Mo(Ta) in TaC (tantalum carbide) (P63/mmc, hexagonal) (sublattice concentration 1/18) was studied in r²SCAN, where its ΔE_sub equals 0.96 eV.
Nb(Ge) (site 2 of 2) in Ge (P43212, tetragonal) (sublattice concentration 1/24) was studied in PBEsol, where its ΔE_sub equals 1.40 eV.
Pb(Ag) in ordered Ag2S0.5Se0.5 (P4mm, tetragonal) (sublattice concentration 1/16) was studied in LDA (remark: doubtful: it includes the strain energy of another functional's geometry), where its ΔE_sub equals 0.27 eV.
Zn(Be) in BeHgS2 (beryllium mercury sulfide) (I-42d, tetragonal) (sublattice concentration 1/8) was studied in HSE06 (remark: doubtful: it includes the strain energy of another functional's geometry), where its ΔE_sub equals 0.49 eV.
Within BLYP, Si substituting for Al in Y2InAlN4 (Pm) (1 in 4) (remark: doubtful: it includes the strain energy of another functional's geometry) is found to have a ΔE_sub of 1.46 eV.
Li(Cu) in Pt-Cu-Al compound Pt4Cu2Al9 (P-1, triclinic) (sublattice concentration 1/4) was studied in PET-OMat-S (machine-learned potential), where its ΔE_sub equals 0.41 eV.
Pb(As) (site 2 of 2) in Cs2As3 (cesium arsenide) (Fmmm, orthorhombic) (sublattice concentration 1/18) was studied in PBEsol+D3(BJ) (remark: doubtful: it includes the strain energy of another functional's geometry), where its ΔE_sub equals 0.96 eV.
Li(Pb) (site 2 of 2) in Pb3CdTe4 (lead cadmium telluride) (Cmmm, orthorhombic) (sublattice concentration 1/12) was studied in PET-OMat-S (machine-learned potential), where its ΔE_sub equals -0.52 eV.
Within r2SCAN+rVV10, Sc(Ta) (next to 12 Co and 4 Ta) in Ti-Ta-Co compound TiTa3Co8 (P-4m2, tetragonal) (sublattice concentration 1/6) is found to have a ΔE_sub of -0.24 eV.
Se(Si) in Zn2SiO4 phase II (sublattice concentration 1/6) was studied in r²SCAN, where its ΔE_sub equals 9.30 eV.
Ag substituting for Ca in K2NiF4-type Ca2SiO4 (I4/mmm) (1 in 10) was studied in PBEsol, where its ΔE_sub equals 7.48 eV.
Within HSE06, Fe(Rh) in Rh6B2Sn3Bi2 (P-62m, hexagonal) (sublattice concentration 1/12) (remark: doubtful: it includes the strain energy of another functional's geometry) is found to have a ΔE_sub of 2.78 eV.
Se(I) in ZrVI6 (zirconium vanadium iodide) (P-31m, trigonal) (sublattice concentration 1/18) was studied in HSE06+D3(BJ) (remark: not the ground state; doubtful: it includes the strain energy of another functional's geometry), where its ΔE_sub equals 1.26 eV.
F(O) (3-fold site) in Sr2ScZrO6 (strontium scandium zirconium oxide) (C2/m, monoclinic) (sublattice concentration 1/18) was studied in HSE06, where its ΔE_sub equals -4.50 eV.
Within PET-OMAD-S (machine-learned potential), Ge(In) (9-fold site) in La5In3O (lanthanum indium oxide) (Fmmm, orthorhombic) (sublattice concentration 1/12) is found to have a ΔE_sub of -0.79 eV.
Within BEEF-vdW, Al substituting for V in MgV2P2O10 (C2/m) (1 in 6) (remark: doubtful: it includes the strain energy of another functional's geometry) is found to have a ΔE_sub of 0.43 eV.
Pb substituting for Mg in BaMgAg (Pnma) (1 in 8) was studied in WC (remark: doubtful: it includes the strain energy of another functional's geometry), where its ΔE_sub equals -0.67 eV.
Within PBEsol, Zr(Pa) in bct Pa (sublattice concentration 1/32) is found to have a ΔE_sub of 0.24 eV.
Ta substituting for Cu in LaCuO3 (R-3c) (1 in 8) was studied in r²SCAN, where its ΔE_sub equals -8.36 eV.
Within HSE06, Ga(Tl) in AgCuTl2Cl6 (silver copper thallium chloride) (I4/mmm, tetragonal) (sublattice concentration 1/8) (remark: doubtful: it includes the strain energy of another functional's geometry) is found to have a ΔE_sub of 1.09 eV.
Within r²SCAN, V substituting for Mg in wolframite-type MgWO4 (P2/c) (1 in 4) is found to have a ΔE_sub of 1.57 eV.
Ga(B) (9-fold site) in ZrNbB2 (zirconium niobium boride) (C2, monoclinic) (sublattice concentration 1/14) was studied in MS-PBEl, where its ΔE_sub equals 1.67 eV.
Within r²SCAN, Sb(Zn) (3-fold site) in CdZnSiO4 (Cm, monoclinic) (sublattice concentration 1/4) is found to have a ΔE_sub of 2.14 eV.
Ba(Rb) (next to 3 Bi and 6 K) in Rb2K4SbBi (P-6m2, hexagonal) (sublattice concentration 1/6) was studied in PBEsol, where its ΔE_sub equals -0.49 eV.
Ca(Sc) in Y4ScAs5 (yttrium scandium arsenide) (I4/m, tetragonal) (sublattice concentration 1/4) was studied in BEEF-vdW (remark: doubtful: it includes the strain energy of another functional's geometry), where its ΔE_sub equals 0.48 eV.
Within BEEF-vdW, Al(Cu) in Bi2CuO4 (bismuth copper oxide) (I4/mmm, tetragonal) (sublattice concentration 1/5) (remark: doubtful: it includes the strain energy of another functional's geometry) is found to have a ΔE_sub of -4.17 eV.
Sr substituting for Ca (next to 10 Ag and 8 Zn) in Ca2Ag5Zn5 (Pmmm) (1 in 4) was studied in r²SCAN, where its ΔE_sub equals 0.03 eV.
V substituting for Ta in TaNb2Mo3 (Cmm2) (1 in 4) was studied in HSE06 (remark: doubtful: it includes the strain energy of another functional's geometry), where its ΔE_sub equals 0.11 eV.
Within HSE06, Ni(Ru) (next to 1 Hf and 7 Sc) in Sc-Hf-Ru compound Sc2HfRu3 (P-3m1, trigonal) (sublattice concentration 1/18) (remark: doubtful: it includes the strain energy of another functional's geometry) is found to have a ΔE_sub of 0.00 eV.
Within HSE06, Ga substituting for Hg in HgZnS2 (P-4m2) (1 in 8) (remark: doubtful: it includes the strain energy of another functional's geometry) is found to have a ΔE_sub of -0.02 eV.
Mn(Ni) (site 1 of 2) in Fe-Pd-Ni compound FePdNi6 (P-6m2, hexagonal) (sublattice concentration 1/18) was studied in r²SCAN, where its ΔE_sub equals -0.57 eV.
Within LDA, Ti substituting for Ga in In3GaP3As (Amm2) (1 in 4) (remark: doubtful: it includes the strain energy of another functional's geometry) is found to have a ΔE_sub of 0.46 eV.